Computed values

We ran optB88-vdW//rev-vdW-DF2 on CH3CH(CH3)NC(CH3)N on Co/Si-terminated CoSi(100) (remark: the same calculation in rev-vdW-DF2 missed its lab check) and found that its formation energy (against CH4(g), NH3(g) and H2(g)) is 3.38 eV. We ran RPBE//rev-vdW-DF2 on COOH adsorbed on ethylbenzene-precovered Mo(110) (1.7 PhEt/nm²) (1.75 nm² cell, PhEt: ethylbenzene) (remark: the same calculation in rev-vdW-DF2 missed its lab check on clean surfaces; the search may have missed a lower arrangement of the layer) and found that its formation energy (against H2O(g), CH4(g) and H2(g)) is 1.59 eV.